Calculations on Co$_{2}$Ni$_{2}$Cu$_{3}$ intermetallic (R$\bar{3}$m, no. 166) with SevenNet-0 (machine-learned potential) yield a bulk modulus of 188 GPa. Calculations on Ti$_{3}$NiAgAl intermetallic (I4/mmm, no. 139) with MACE-MPA-0 (machine-learned potential) yield a bulk modulus of 128 GPa. Calculations on Ca$_{3}$Cu$_{4}$Ga$_{4}$ intermetallic (I$\bar{4}$3m, no. 217) with MACE-MPA-0 (machine-learned potential) yield a bulk modulus of 60 GPa. With PET-OMat-S (machine-learned potential), we obtain for Fe6CoPd5 (Immm) a bulk modulus of 145 GPa.